With a model fitted to full electron-phonon transport (PBEsol, on bands fitted to HSE06's, with spin-orbit coupling), we obtain for zinc-blende aluminum arsenide [F-43m] (carriers: holes) a p-type PF_max (averaged over directions, model fitted to full electron-phonon matrix elements) of 17 μW/(cm K²).
With a model fitted to full electron-phonon transport (PBEsol, on bands fitted to HSE06's, with spin-orbit coupling), we obtain for the sodium platinum hydride Na2PtH4 [I4/mmm] a p-type PF_max (averaged over directions, model fitted to full electron-phonon matrix elements) of 2.9 μW/(cm K²).
With a model fitted to full electron-phonon transport (PBEsol, on bands fitted to HSE06's, with spin-orbit coupling), we obtain for AsCaPZn2 [P3m1] (carriers: holes) a p-type PF_max (averaged over directions, model fitted to full electron-phonon matrix elements) of 6.9 μW/(cm K²).
Calculations on the sodium scandium sulfide NaScS2 [P63/mmc] (carriers: holes) with a model fitted to full electron-phonon transport (PBEsol, on bands fitted to HSE06's, with spin-orbit coupling) yield a p-type PF_max (averaged over directions, model fitted to full electron-phonon matrix elements) of 3.5 μW/(cm K²).